DFT results

When a neutral Sc-on-Sb antisite (Sc$_{Sb}$) in ScSbO$_{4}$ [I4$_{1}$md] (24-atom host supercell) is calculated with RS-DDH, the calculated largest energy gap near the Fermi level is 2.183 eV, the calculated energy gap between occupied and unoccupied states is 1.684 eV, the total magnetic moment per cell is 2 μB and the largest local magnetic moment (spin contribution) is 0.669 μB.

We ran MS0 on a neutral Mo-on-W antisite (Mo$_{W}$) (next to 5 Se and 1 Te) in W$_{2}$Mo$_{2}$Se$_{5}$Te$_{3}$ [Pm] (24-atom host supercell) and found that its calculated largest energy gap near the Fermi level is 0.974 eV and its calculated energy gap between occupied and unoccupied states is 0.974 eV.

We ran DFT-HSE06 on Ti incorporated on the Cd sublattice (Ti$_{Cd}$) in hexagonal cadmium sulphide (x_Ti = 25%) (remark: doubtful: a hybrid seldom loses a moment, so this one has probably kept a false state from its start) and found that its calculated largest energy gap near the Fermi level is 2.191 eV, its total magnetic moment per cell is 0.000 μB and its largest local magnetic moment (spin contribution) is 0.000 μB. In the lab, undoped CdS (wurtzite, P63mc) shows a band gap of 2.45 eV.

We ran LAK on MgInAlTe$_{4}$ [I$\bar{4}$] and found that its calculated largest energy gap near the Fermi level is 2.015 eV and its calculated energy gap between occupied and unoccupied states is 2.015 eV.